r²SCAN run on amorphous InGaZnO4 (cooled at 3 K/ps), Ga atom (bonded to 4 O; 2.35 Å from the defect) at an O vacancy holding two H (charge +2; as one H on metal and a hydroxyl; the missing O was bonded to 3 Ga; nearest metals Ga at 1.6 Å, Ga at 2.1 Å, Ga at 2.7 Å, Ga at 2.9 Å and In at 3.4 Å) (remark: not checked against measurements; a learned potential made the glass; includes a lasting rearrangement of the glass; without the cell's charged background, about 0.2 eV higher per unit of positive charge; with the core hole its sign may differ) finished: initial-state contribution to the Ga 1s binding energy shift from the average over Ga atoms in the defect-free film = 0.03 eV, initial-state ΔBE(Ga 1s) vs. the same atom without the defect = -0.03 eV